Calculated properties

DFT-PBEsol gives perovskite (BaTiO3)_8 containing 1 Ba-site La and 1 Ti-site Al (one quasi-random cell, stress-free) (remark: not checked against measurements) an energy of formation from the perovskites, 0.875 BaTiO3 + 0.125 LaAlO3 of 75.0 meV per formula unit. RPBE on r2SCAN geometries gives vacancy-mediated Sc diffusion in cubic TiC [Fm-3m, cubic] (on Ti's site, paired with a vacancy of Ti) (remark: not checked against measurements; an upper bound; a lower path may be missing; activation energies built on it missed their lab check) a migration barrier in all three dimensions of 6.00 eV and an energy of the highest solute–vacancy exchange transition state above the lowest-energy solute–vacancy pair of 3.63 eV. DFT-HSE06 predicts that the Li_Ga–F_O center in β-Ga2O3 [C2/m, monoclinic] (charge 0, spin 1/2, on the Ga site with 4 O at a mean 1.84 Å and the O site with 3 Ga at a mean 1.91 Å, about C1 symmetry, nucleus: Ga with 4 O at 1.82 to 1.89 Å, 1.89 Å from the atom with the most spin) (remark: the sign means little, as η is near 1) has a ⁶⁹Ga nuclear quadrupole coupling eQV_zz/h of -23.9 MHz and an asymmetry parameter η of 0.90. r2SCAN+rVV10 gives a surface O atom (bonded to Al, and to N of the adsorbate; 0.5 Å below the adsorbate-free surface's top heavy atom) beside reacted atomic N (turned into NH (with H from the slab, on O)) on a-Al2O3 (7.2 OH/nm²) (coverage 0.90 per nm²) (remark: one small patch, and a learned potential made the glass; the surface is metastable, as it has a lower form; other products may be lower) a d(O–Al) of 1.89 Å and a surface–adsorbate O–N bond length of 1.33 Å.